Q: What does r²SCAN+rVV10 give for the etch step (*O)3Si(OH) + HF(g) + H2O(g) → (*O)2SiF(OH) + *OH + H2O(g) (HF breaking the Si-O back bond, with H2O as the proton's relay) on α-quartz SiO$_{2}$(10$\bar{1}$0) surface with 7.6 vicinal Si-OH groups per nm² (1.31 nm² surface cell)?
A: The Si-F distance at the transition state (a bond that the reaction forms) is 1.81 Å, the O-H distance at the transition state (a bond that the reaction forms, shorter of two) is 1.03 Å, the O-H distance at the transition state (a bond that the reaction forms, longer of two) is 1.70 Å, the F-H distance at the transition state (a bond that the reaction breaks) is 1.48 Å, the O-H distance at the transition state (a bond that the reaction breaks) is 1.01 Å and the Si-O distance at the transition state (a bond that the reaction breaks) is 1.74 Å.

Q: What does r²SCAN+rVV10 give for the etch step (*N)3Si(NH2) + HF(g) → (*N)2SiF(NH2) + *NH (HF breaking the Si-N back bond) on NH$_{2}$/NH-terminated β-Si$_{3}$N$_{4}$(10$\bar{1}$0) (4.5 NH$_{2}$/nm², 4.5 NH/nm²) (1.32 nm² surface cell)?
A: The Si-F distance at the transition state (a bond that the reaction forms) is 2.32 Å, the N-H distance at the transition state (a bond that the reaction forms) is 1.09 Å, the F-H distance at the transition state (a bond that the reaction breaks) is 1.44 Å, the Si-N distance at the transition state (a bond that the reaction breaks) is 1.98 Å and the lower bound on the transition state's imaginary frequency is 227 cm-1.